DFT results

RPBE//r2SCAN+rVV10 predicts that methanethiol adsorbed on Ru(0001) (clean surface) (1.01 nm² supercell) (remark: not checked against measurements) has an E_ads of the molecule (negative = bound) of -0.71 eV.